YMg$_3$Te$_4$ (Cmmm) / GGA-PBEsol / formation energy from the elements -0.93 eV/atom
ZnAg$_2$GeSe$_4$ (Pmn2$_1$) / GGA-PBEsol / formation energy from the elements -0.27 eV/atom
Ti4PdCu (P4/mmm) / GGA-PBEsol / formation energy from the elements -0.29 eV/atom
CuRu$_2$Co (P4/mmm) / r2SCAN-L / formation energy from the elements 0.26 eV/atom
CoZrNbSi$_2$ (C2/m) / PET-OMat-S (machine-learned potential) / formation energy from the elements -0.79 eV/atom
Al$_3$GaNb$_2$ (R$\bar{3}$m) / r2SCAN+SOC / formation energy from the elements -0.33 eV/atom
K$_2$Cs$_4$SbP (P$\bar{6}$m2) / r2SCAN meta-GGA / formation energy from the elements -0.43 eV/atom
P$_8$Se$_{11}$O (P1) / rev-vdW-DF2 / formation energy from the elements -0.15 eV/atom
Pb$_3$Co$_2$Y$_3$ (C2/m) / MS1 (remark: doubtful: it includes the strain energy of another functional's geometry) / formation energy from the elements -0.36 eV/atom
Pd$_2$Ni$_3$Co (P3m1) / GGA-PBEsol / formation energy from the elements 0.08 eV/atom
Zr$_4$HgC$_2$Bi (P$\bar{6}$m2) / LAK / formation energy from the elements -0.59 eV/atom
CaMgCu2Al2 (P-3m1) / GGA-PBEsol / formation energy from the elements -0.20 eV/atom
SnCdAg$_2$Se$_3$Te (Amm2) / HSE06 hybrid DFT (remark: doubtful: it includes the strain energy of another functional's geometry) / formation energy from the elements -0.37 eV/atom
ScB6As7 (R3) / PET-OMat-S (machine-learned potential) / formation energy from the elements 0.08 eV/atom
In$_4$Ag$_3$Ni$_5$ (P3m1) / r2SCAN-L / formation energy from the elements 0.05 eV/atom
RhSn2 (Fm-3m) / vdW-DF-C09 / formation energy from the elements -0.38 eV/atom
NbTi$_2$Se$_3$Te$_3$ (P3m1) / rev-vdW-DF2 / formation energy from the elements -0.83 eV/atom
Ni$_2$PtFe$_3$ (Pmma) / rSCAN (remark: doubtful: it includes the strain energy of another functional's geometry) / formation energy from the elements -0.16 eV/atom
WIr7 (Fm-3m) / PET-OMat-S (machine-learned potential) / formation energy from the elements -0.14 eV/atom
AlNb$_2$C MAX phase / RPA@r2SCAN / formation energy from the elements -0.60 eV/atom
C$_5$F$_3$BrOS (P2$_1$/c) / rVV10 (remark: doubtful: it relaxed to a cell whose proportions differ from the given one's by over 8%) / formation energy from the elements -0.67 eV/atom
CoVGe (P6$_3$mc) / PET-OMat-S (machine-learned potential) / formation energy from the elements -0.28 eV/atom
Au2AlInO4 (R-3m) / rev-vdW-DF2 (remark: doubtful: it includes the strain energy of another functional's geometry) / formation energy from the elements -1.50 eV/atom
In$_4$AuCoLa$_{12}$ (P$\bar{6}$2m) / r2SCAN+rVV10 / formation energy from the elements -0.41 eV/atom
LuTaO4 (Cmc21) / optPBE-vdW (remark: doubtful: it includes the strain energy of another functional's geometry) / formation energy from the elements -3.37 eV/atom
Al$_6$NiCuRh$_4$ (C2/m) / GGA-PBEsol / formation energy from the elements -0.85 eV/atom
ZnPd$_3$Mg$_4$ (R$\bar{3}$m) / HSE06 hybrid DFT / formation energy from the elements -0.68 eV/atom
NiTi (R$\bar{3}$m) / DFT-LDA (remark: doubtful: it relaxed to a cell whose proportions differ from the given one's by over 8%) / formation energy from the elements -0.12 eV/atom; vs experiment: NiTi (phase not stated): formation enthalpy = -67.8 kJ/mol
ZnSrF$_4$ (Cmcm) / HSE06 hybrid DFT / formation energy from the elements -3.23 eV/atom
Ba2SrRuS6 (R-3) / r2SCAN meta-GGA (remark: doubtful: it includes the strain energy of another functional's geometry) / formation energy from the elements -1.35 eV/atom
C26H16Te2 (P2/c) / rVV10 / formation energy from the elements 0.00 eV/atom
Al$_3$GaPAs$_3$ (P3m1) / MS1 / formation energy from the elements -0.58 eV/atom